Simulation summary

Calculations on an O dangling bond (backed by one Si) with added F near the interface of SiO2 on Si0.75Ge0.25(001) strained to Si (5.4 Å deep in a-SiO2, measured from interface 1) with r2SCAN (remark: one site in one model; the site was built around H, so may be tight; a lower structure may be missing; the passivant doesn't stay bonded at the defect; the defect moves or rebonds away from this site; not checked against measurements) yield an E_pass (vs. F2 molecules, EF at Si0.75Ge0.25 midgap, exothermic if negative) of -1.76 eV and a ΔE_pass for HF → 1/2 H2 passivation (exothermic < 0), EF at midgap of Si0.75Ge0.25 of 1.06 eV.
Calculations on the recoil ejection of H from the surface of (100)-oriented Si0.5Ge0.5 (2×1 surface reconstruction, termination of 1 H/dimer atom) (H coordinated to 1 Si of the surface, topmost atom 0.08 Å higher, H kicked straight out along the normal, lateral cell area 1.22 nm², 0 K) with r2SCAN (remark: Bader's method divides the host's own bonds unreliably) yield an avg. Bader charge (bonded Si neighbors, pre-kick) of 0.91 e.
With PBEsol on r²SCAN geometries, we obtain for Y substituted at the Ru position in non-crystalline Ru50Zr50 (arithmetic mean over sites) (remark: not checked against measurements; a learned potential made the glass) a substitution energy with bulk Y and bulk Ru as reference states of 1.30 eV.
With r²SCAN-D4//ωB97X-D3(BJ), we obtain for the reactant complex of the gas-phase protolysis MoCp2Cl2 + CH3OH → Mo(CH3O)Cp2Cl + HCl (singlet) (remark: not checked against measurements) a 298 K enthalpy referenced to the isolated reactants of -40.1 kJ/mol.
Calculations on a Ga atom (neighbours O at 1.82, 1.89 and 1.89 Å; H at 1.58 Å; nearest metal In at 2.87 Å; 1.58 Å from the defect) at an O vacancy holding one H (charge 0; as H on metal; the missing O was bonded to 1 In and 2 Ga; nearest metals Ga at 1.8 Å, Ga at 1.9 Å, In at 2.5 Å, In at 3.3 Å and Ga at 3.4 Å) in a-InGaO (In:Ga = 1:2) with LAK on r²SCAN geometries (remark: a learned potential made the glass; this form is never the stable one in HSE06) yield a s-channel spin population in the atom's projector augmented-wave sphere of 0.035 electrons, a p-electron spin moment of the atom within its PAW sphere of 0.037 electrons and a d contribution to the atomic spin moment inside the PAW sphere of 0.002 electrons.
With RPBE ΔSCF on r²SCAN+rVV10 geometries, we obtain for a surface Ta atom (bonded to H and 10 Ta; level with the adsorbate-free surface's top heavy atom; one of 2 alike) beside reacted GaEt3 (split into C2H5Ga (on Ta), C2H5 (on Ta), C2H4 (on Ta) and H (on Ta)) on bare Ta(110) (coverage 0.81 per nm²) (remark: its lab check passed, but had no case like this; other products may be lower) a Ta 4f7/2 binding energy (referenced to the Fermi level, calibrated to one measured line) of 21.98 eV and a Ta 4f7/2 binding energy shift relative to the substrate peak of 0.41 eV.
Calculations on a Ga atom (with a share of the trapped electrons; neighbours O at 1.89, 1.91 and 1.93 Å; nearest metal Zn at 2.43 Å; 4.11 Å from the defect) at interstitial H (charge -1; as a hydroxyl; nearest metals In at 2.6 Å, Zn at 2.8 Å, In at 2.8 Å, In at 2.9 Å and In at 3.0 Å) in amorphous InGaZnO_x (In/Ga/Zn molar ratio 3/1/1) with LAK on r²SCAN geometries (remark: such values missed their lab check; a learned potential made the glass; it may ionize in a larger cell; metals trap two of the electrons, and in HSE06 such forms are almost never as stable as charge +1; includes a lasting rearrangement of the glass) yield a C_Q(⁷¹Ga) of -22.6 MHz and an electric field gradient asymmetry parameter of 0.40.
Calculations on a defect pair of a Ti-for-Hf substitution and an O-site vacancy (Ti_Hf–V_O) in m-HfO2 (on O bonded to 3 Hf at 2.08 Å on average, magnetization 2 μB per cell at charge 0 and 1 μB per cell at charge -1, not the lowest-energy form at charge -1) with HSE06 (remark: such barriers missed their lab check, and real ones can be far lower) yield an electron capture barrier Eb (classical, CCD, initial charge state q = 0) of 0.03 eV and an electron capture barrier from Marcus theory (initial charge state 0) of 0.01 eV.
With DD-r²SCAN, we obtain for a defect pair of a Cd-for-Ga substitution and a Cd-for-Ga substitution (Cd_Ga–Cd_Ga) in alpha-GaN (total magnetic moment 3 μB for q = +1 and 2 μB for q = 0) (remark: the spin is unsure; from an extrapolated curve; such barriers missed their lab check, and real ones can be far lower) a classical activation energy for hole capture at charge 0, from the CC diagram of 0.00 eV and a hole capture barrier from Marcus theory (initial charge state 0) of 0.00 eV.
With ωB97M-V//ωB97X-D3(BJ), we obtain for the gas-phase protolysis BBrI2 + HI → BI3 + HBr a molar reaction enthalpy ΔrH at T = 298 K of 16.2 kJ/mol, a ΔGr at 1 bar and 100 °C of 19.9 kJ/mol, a ΔGr at 1 bar and 200 °C of 21.0 kJ/mol, a ΔGr at 1 bar and 300 °C of 22.1 kJ/mol and a ΔGr at 1 bar and 400 °C of 23.3 kJ/mol.
With HISS, we obtain for near-interfacial V_O defect with one S atom added, a-HfO2 on a-In2O3 (1.0 Å deep in a-HfO2, measured from interface 1) (remark: one site in one model; shallow levels aren't counted; includes a wider rearrangement of the stack; a more oxidized form may be more stable; a charge that is stable in HSE06 wasn't tried in r2SCAN; its depth differs with its charge) a preferred charge state for a Fermi level at the valence band top of amorphous In2O3 of 6 e.
With r2SCAN, we obtain for an O atom (bonded to 3 In and 1 Zn; to 3 In without the defect; 3.19 Å from the defect) at an O vacancy (charge +2; the missing O was bonded to 3 In; nearest metals In at 2.3 Å, In at 2.5 Å, In at 2.8 Å, In at 3.0 Å and In at 3.1 Å) in amorphous In-Ga-Zn oxide (In:Ga:Zn = 4:1:1) (remark: such values missed their lab check; a learned potential made the glass) a C_Q (e²qQ/h) of ¹⁷O of 3.06 MHz and an electric field gradient asymmetry parameter of 0.27.
Calculations on the reaction CH3C* → CH3* + C* on Co/Si-terminated CoSi2(110) with RPBE//rev-vdW-DF2 yield an activation energy from the adsorbed reactant of 2.08 eV.
With harmonic transition-state theory on rev-vdW-DF2, we obtain for the reaction CH3CH(CH3)OH* → CH3CH(CH2)OH* + H* on Ru(0001) precovered with 9.8 O per nm² (1.02 nm² cell) (remark: this method missed its lab check on clean surfaces' barriers; the barrier may be too high, as the path starts above the reactants' lowest state; may be too fast, as any rise to the separated fragments isn't counted) a lg(k_fwd/s⁻¹) at 200 °C of 2.4, a lg(k_fwd/s⁻¹) at 300 °C of 4.0 and a lg(k_fwd/s⁻¹) at 400 °C of 5.1.
Calculations on a defect pair of a Mg-for-Ga substitution and a Si-for-Ga substitution (Mg_Ga–Si_Ga) in zinc-blende GaP (charge 0, Cs symmetry, further mode above the host's phonon bands: the 3rd highest of 3, largest on a Mg with 4 P as neighbours) with r2SCAN yield a harmonic vibrational frequency of 408 cm⁻¹.
Calculations on the reaction SiH2Cl2* → SiH2Cl* + Cl* on Si-terminated IrSi(011) (axes b < a < c) precovered with 4.4 PF3 per nm² (1.57 nm² cell) with harmonic transition-state theory on RPBE//rev-vdW-DF2 yield a log10 of the site-normalized backward rate constant in s⁻¹ at unit coverages, 300 °C of 2.1 and a log₁₀ of the reaction probability per gas-surface collision at 300 °C, without blocking by the layer of -24.1.
Calculations on GaAlAs2 (space group P-4m2) in which Be replaces 6.25% of the Ga atoms (6.8×10²⁰ cm⁻³) (chemically ordered alloy, periodic neutral impurities, r2SCAN lattice of the undoped host, spin-orbit coupling neglected) with HSE06 on r²SCAN geometries (remark: not checked against measurements) yield a doping-induced energy shift of the bottom level of the split CB edge manifold of 0.047 eV, a spectral weight (split conduction band edge, lowest level) of 73 %, an E(2nd-lowest split CBM level, doped) − E_CBM(undoped) of 0.192 eV and a spectral weight (split conduction band edge, 2nd-lowest level) of 23 %.
Calculations on the reaction O-Hf(C5H5)2Me* + H2O → O-Hf(C5H5)2(OH)* + CH4 (co-reactant's ligand exchange; following O-H* + HfCp2Me2 → O-Hf(C5H5)2Me* + CH4; the grafted Hf is bonded to one O of the surface) on α-cristobalite SiO2(101) with 4.9 single silanols per nm² (1.63 nm² cell) with HSE06-D3(BJ)//r²SCAN+rVV10 (remark: r2SCAN+rVV10 missed its lab check on barriers; the saddle may be that of another motion) yield an activation energy from the adsorbed state of 1.14 eV, a ΔE‡ measured from the infinitely separated reactants of 0.47 eV and a ΔE‡_rev (adsorbed products) of 2.36 eV.
With r2SCAN, we obtain for Ru impurity at the fcc Rh Σ9 (114)[1-10] symmetric tilt GB (substituted for Rh, areal solute concentration 0.82 atoms/nm²) a minimum Ru–Rh separation of 2.54 Å, a q_Bader(Ru solute) of 0.24 e and a GB expansion along the plane normal, referenced to the clean GB of 0.00 Å.
With BEEF-vdW on rev-vdW-DF2 geometries, we obtain for an ordered monolayer of the phosphonic acid C8H19O3P (R-PO(OH)2 → RPO3H* + ½ H2, R = octyl) on clean (110) facet of NiAl (grafting density 3.46 molecules/nm², 2 per simulation cell) (remark: not checked against measurements) a per-molecule reaction energy ΔEr (from the uncoated surface and gaseous reactant, ΔEr < 0 favorable) of -2.55 eV and a work function of the bare surface of 4.91 eV.
Calculations on a Ga atom (bonded to 4 O at 1.82 to 1.88 Å) (the lower in coupling of 2 such) in a-GaZnO (Ga:Zn = 2:1) (pristine, quenched model 8) with r²SCAN with semicore states (remark: such values missed their lab check; a learned potential made the glass) yield a C_Q(⁷¹Ga) of -20.9 MHz.
With LAK on r²SCAN geometries, we obtain for InAlP2 (space group P-4m2) in which Zn replaces 6.25% of the In atoms (6.8×10²⁰ cm⁻³) (chemically ordered alloy, periodic neutral impurities, r2SCAN lattice of the undoped host, spin-orbit coupling neglected) (remark: not checked against measurements) an impurity scattering potential for holes (rms matrix element times cell volume) at q = 0.55 Å⁻¹ and 0.19 eV from the valence band edge of 45 eV Å³.
Calculations on one adsorbed W atom on an Ti(0001) substrate with transition-state theory on RPBE with PBEsol's prefactor (remark: the same calculation in r2SCAN+rVV10 missed its lab check on barriers; functionals disagree on its spin; only a scale, as the barrier is under 3 kT) yield an adatom hop rate per path along the easy diffusion direction at 400 °C of 1.1e+11 s⁻¹.
With optB88-vdW//rev-vdW-DF2, we obtain for Ni(CH2CHCH2)2* → Ni(CH2CHCH2)* + CH2CHCH2* on the Ni/Si-terminated NiSi(111) surface with 7.8 preadsorbed Ni atoms/nm² (supercell area of 1.16 nm²) (remark: the same calculation in rev-vdW-DF2 missed its lab check on clean surfaces' barriers; an adsorbed state may be short-lived; the barrier may be far too high, as the path may not begin at the reactant's lowest pose) an activation energy from the adsorbed reactant of 0.45 eV.
Calculations on the aqueous half-reaction [WO2F4]²⁻ + H⁺ + e⁻ ⇌ [WOF4(OH)]²⁻ with ωB97M-V/C-PCM//B3LYP-D4 with no outer waters (remark: the same calculation in ωB97M-V/SMD missed its lab check) yield a standard reduction potential vs. SHE of -0.41 V.
With r²SCAN+rVV10, we obtain for a substrate-free Hf0.5Zr0.5O2 film 6 cation layers thick, cut parallel to the (101) plane of the tetragonal P42/nmc crystal (indices based on a 3.6 × 3.6 × 5.2 Å cell, Hf/Zr alternating planes, bare surfaces, 2 In at Hf sites with 1 V_O per 45 Å² cell, dopants in the central layers) (remark: not checked against measurements; the doped film is only metastable; the k-mesh can miss a band edge) an ionisation energy on the higher-vacuum-level side of 7.15 eV, an ionisation energy I measured to the lower of the slab's two vacuum levels of 6.80 eV, an EA (higher-vacuum-level surface) of 3.21 eV, an electron affinity (EA) on the lower-vacuum-level side of 2.86 eV and a calculated E_gap (counting any surface states) of 3.9 eV.
Calculations on the recoil ejection of H from the surface of (111)-oriented Si slab with each top Si atom singly terminated by H (50° off-normal (outward) kick at a random open azimuth on the outermost H atom, surface bond count 1 (H-Si), 1.15 nm² surface cell at 0 K) with RPBE on r²SCAN geometries (remark: the same calculation in r2SCAN missed its lab check on differences between elements' cohesive energies) yield a neutral H removal energy at frozen geometry of 3.36 eV.
With HSE06 on r²SCAN geometries, we obtain for an O atom (bonded to 2 In and 1 Ga; to 2 In, 1 Ga and 1 Zn without the defect; 2.51 Å from the defect) at an O vacancy (charge +2; the missing O was bonded to 1 In and 3 Ga; nearest metals Ga at 2.1 Å, Ga at 2.2 Å, Ga at 2.3 Å, In at 2.5 Å and Ga at 3.1 Å) in amorphous In-Ga-Zn oxide (In:Ga:Zn = 1:4:1) (remark: such values missed their lab check; a learned potential made the glass; includes a lasting rearrangement of the glass) a C_Q (e²qQ/h) of ¹⁷O of 6.66 MHz.
Calculations on the aqueous conversion of [In(C2H3N3)2(OH)(H2O)3]²⁺ (octahedral, singlet, ligand bound by 2 ring N, protonated at ring N ×2) to [In(C2H2N3)(C2H3N3)(H2O)4]²⁺ (octahedral, singlet, ligand bound by 2 ring N, protonated at ring N) (balanced by liquid water; ligand, in any protonation state: 1,2,4-triazole) with ωB97M-V/SMD//B3LYP-D4 with no outer waters (remark: not checked against measurements) yield a Gibbs energy change under standard-state conditions at 25 °C of 6.5 kJ/mol.
Calculations on the Co(335) surface (Fm-3m) (stepped surface with (111) terraces, unreconstructed) with PBEsol (remark: not checked against measurements) yield a γ_surf of 2.8 J/m². In the lab, Co (Fm-3m) shows a mean surface energy of 2.282 J/m² (high temperature, near melting point).
With r²SCAN+rVV10//rev-vdW-DF2, we obtain for gaseous AlC8H22N3 in the saturated vapor over solid Al2(NHtBu)2(NMe2)4 (molecular crystal, SG P21/c, 2 f.u./primitive cell) (remark: the same calculation in rev-vdW-DF2 missed its lab check on differences between like compounds; melting and decomposition are ignored) a vapour-phase mole fraction at the temperature where the vapour pressure reaches 1 Torr of 4.9e-07.
With HSE06 on r²SCAN geometries, we obtain for an O atom (bonded to 1 In and 2 Ga; 3.34 Å from the defect) at interstitial H (charge -1; as H on metal; nearest metals In at 1.7 Å, Zn at 2.7 Å, Zn at 2.9 Å, Ga at 3.3 Å and Ga at 3.8 Å) in amorphous InGaZnO_x (In/Ga/Zn molar ratio 2/3/1) (remark: such values missed their lab check; a learned potential made the glass; usually not the lowest form at this charge; includes a lasting rearrangement of the glass) a C_Q (e²qQ/h) of ¹⁷O of 4.21 MHz.